Calculated properties

[mBEEF] WZrS₂Se₂ (P3m1): density of states within about 0.2 eV of the Fermi level = 0.272 states/eV per atom
[r2SCAN] Ba₂TlNbO₆ (I4/m): elastic constant C33 = 226.0 GPa, elastic constant C44 = 25.83 GPa, Poisson's ratio (Hill average) = 0.361, longitudinal speed of sound in a polycrystal = 5.161 km/s, transverse speed of sound in a polycrystal = 2.408 km/s, elastic Debye temperature = 327.7 K
[LDA] Cs₃Au₂Br (Immm): hole mass (harmonic mean over directions) = 0.665 m_e
[HSE06] Ti₂BN (Cmcm): density of states within about 0.2 eV of the Fermi level = 0.227 states/eV per atom
[PBEsol+DMFT] BaNi₃Ag₂ (P6/mmm): largest lasting moment of a d shell in the paramagnet = 0.303 μB, largest instantaneous moment of a d shell = 0.979 μB, mass enhancement of the quasiparticles = 2.328
[PBEsol+D3(BJ)] LiGaC (F4̄3m): hole mass (harmonic mean over directions) = 0.275 m_e
[HSE06] ScAlN₂ (P4̄m2), under biaxial strain of +2% in the (110) plane: computed band gap = 3.38 eV
[r2SCAN] Co₂Sn₃Pb (Fmm2), external pressure of 4 GPa: density of states within about 0.2 eV of the Fermi level = 0.464 states/eV per atom
[MS-PBEl] V₂GaC (R3̄m): formation energy = -0.47 eV per atom
[PBEsol] ZrTi₂N₃ (P4/nmm): volume = 10.2 Å³ per atom
[LAK] CaIr₂SiGe (I4mm): computed band gap = 0.00 eV
[vdW-DF2] BiInSe3 (R3m): volume = 31.5 Å³ per atom
[LDA] Sn5C (P-6m2): density of states within about 0.4 eV of the Fermi level = 0.325 states/eV per atom
[PET-OMat-S+D3(BJ) (machine-learned potential)] Cd₄Mg₂STe₅ (P3m1): lowest optical phonon at the zone centre (negative if imaginary) = 16.87 cm⁻¹
[r²SCAN+SOC] L12 Ni₃Sn, [001] axis strained uniaxially by +0.8%: density of states within about 0.2 eV of the Fermi level = 0.669 states/eV per atom, mean Fermi velocity = 1.483 10⁵ m/s, energy relative to the unstrained cell = 0.430 meV/atom, uniaxial stress, positive in tension = 1.410 GPa
[PET-MAD-S 1.6 (machine-learned potential)] NaN₃ (sodium azide) (I4/mcm): elastic constant C44 = 8.77 GPa, Poisson's ratio (Hill average) = 0.282, longitudinal speed of sound in a polycrystal = 4.965 km/s, transverse speed of sound in a polycrystal = 2.736 km/s, elastic Debye temperature = 391.0 K
[optB88-vdW] HfZrCGe (P6̄m2): volume = 16.4 Å³ per atom
[GAM] Li₂LaGaO₄ (I4̄2m) (remark: without LO-TO splitting): highest zone-center phonon = 575 cm⁻¹
[PBEsol] ZrAuGe₂ (P4/nmm): bulk modulus = 130 GPa
[HISS] CaTa2O6 (C2/m): computed smallest direct gap = 6.691 eV
[SevenNet-0 (machine-learned potential)] Ga₂NP (R3m), under biaxial strain of -1.5% in the (0001) plane: energy relative to the unstrained cell = 2.929 meV/atom, mean in-plane stress, positive in tension = -1.898 GPa
[vdW-DF-C09] In₂PbCl₆ (R3) (remark: without LO-TO splitting): highest zone-center phonon = 286 cm⁻¹
[PBEsol] CaAl₂SnO₆ (R3): static dielectric constant = 12.7
[PET-OMAD-S (machine-learned potential)] γ-TiCu: lowest optical phonon at the zone centre (negative if imaginary) = 175.9 cm⁻¹
[SG4] TiZn₅Sb (P4/mmm): volume = 16.9 Å³ per atom
[vdW-DF2] AgSbO₂ (C2/c), in the unit cell of NaSbO₂: computed band gap = 1.10 eV
[rVV10] PbAt₂ (P6₃mc): bulk modulus = 18 GPa
[vdW-DF3-opt2] IrSnSe₄ (C2/m), under biaxial strain of -0.8% in the (100) plane: density of states within about 0.2 eV of the Fermi level = 0.668 states/eV per atom
[LDA] Pd8B3C (P422): volume = 11.3 Å³ per atom
[LDA] SnSe (stannous selenide) (Fmm2), external pressure of 1 GPa: density of states within about 0.2 eV of the Fermi level = 0.104 states/eV per atom, mean Fermi velocity = 5.577 10⁵ m/s
[optB88-vdW] Ni₂Ir (P6̄m2): volume = 12.4 Å³ per atom
[PBEsol] InGa5As6 (Pmm2): lowest optical phonon at the zone centre (negative if imaginary) = 46.97 cm⁻¹, mean lattice thermal conductivity at 300 K = 18.53 W/(m K), mean lattice thermal conductivity at 300 K with a single isotope of each element = 18.68 W/(m K)